Simulation summary

Bi2PbMg (#123); PET-OMat-S (machine-learned potential) (remark: without LO-TO splitting); top zone-centre optical mode 135 1/cm
carbon ditelluride (#60); LDA (remark: without LO-TO splitting); top zone-centre optical mode 1098 1/cm
Ga5N3PAs (#44); PET-MAD-S 1.6 (machine-learned potential) (remark: without LO-TO splitting); top zone-centre optical mode 586 1/cm
GeBiTe3 (#148); MACE-MPA-0+D3(BJ) (machine-learned potential) (remark: without LO-TO splitting); top zone-centre optical mode 269 1/cm
C2H6Cl2SO (#4), under 6 GPa pressure; PET-MAD-S 1.6+D3(BJ) (machine-learned potential) (remark: without LO-TO splitting); top zone-centre optical mode 3263 1/cm
ZrBaP2 (#166); rev-vdW-DF2 (remark: without LO-TO splitting); top zone-centre optical mode 305 1/cm
Si24H56BiI9N4 (#2); r2SCAN (remark: without LO-TO splitting); top zone-centre optical mode 3308 1/cm
C9H8INO2S (#2), under 1.5 GPa pressure; rVV10 (remark: without LO-TO splitting); top zone-centre optical mode 3075 1/cm
Zn6Ba5 (#187); PET-OMat-S (machine-learned potential) (remark: without LO-TO splitting); top zone-centre optical mode 166 1/cm
Co4NbTi (#216); MACE-MPA-0 (machine-learned potential) (remark: without LO-TO splitting); top zone-centre optical mode 345 1/cm
Cs4BeAs2 (R-3m); SevenNet-0 (machine-learned potential) (remark: without LO-TO splitting); top zone-centre optical mode 640 1/cm
Ti12AlSi5C6 (P-62m); PET-OMAD-S (machine-learned potential) (remark: without LO-TO splitting); top zone-centre optical mode 675 1/cm